Crystal	Symmetry	Case	Theory	Remark	Result
SrZn3Ga2	P6/mmm	neutral Zn-on-Ga antisite defect (Zn_Ga), supercell size: 36 atoms	r2SCAN	-	average outward relaxation of the first-neighbor shell around the defect -0.020 Å; largest displacement magnitude among host-lattice atoms 0.054 Å
La5Cu4Zn	P4/mmm	(110)-oriented surface, 10.2-Å-thick slab	MACE-MPA-0 (machine-learned potential)	-	specific surface energy 0.7 J/m^2
CdIn7Sn	Fmm2	-	PBEsol	-	average DOS within approximately ±0.4 eV of the Fermi level 0.443 states/eV per atom; enthalpy of mixing ΔH_mix from the I4/mmm end members CdIn8 and CdSn8 0.743 meV atom⁻¹
Ti3VMn4	P4/mmm	neutral vanadium-on-Mn antisite defect (8-fold site), 32-atom supercell, elemental reference states	MS1	doubtful: it includes the strain energy of another functional's geometry	energy of formation 0.4 eV
Mn5NiS8	I-4m2	Fe at the Mn position (Fe_Mn) (4-fold site), 1 in every 10 substituted	PBEsol	-	substitution energy 0.1 eV
ordered In0.8Ga0.2As	I-4	(100)-oriented surface, 19.0-Å-thick slab	LDA	-	ionization potential (IP) 4.7 eV
Ca3PBr3	Pm-3m	Cu substituting for Ca, 4.76% Cu	HSE06	-	computed maximum bandgap in the neighbourhood of the Fermi energy 1.699 eV; computed gap between the highest occupied and lowest unoccupied levels 0.798 eV; total spin magnetic moment of the cell 1 μB; max. atomic spin moment ms 0.622 μB
Y2Se3	C2/m	neutral vacancy on the Se sublattice (V_Se) (site 2 of 2), supercell size: 30 atoms, chemical potential limit: Se-rich	r2SCAN+D3(BJ)-ATM	doubtful: it includes the strain energy of another functional's geometry	energy of formation 4.8 eV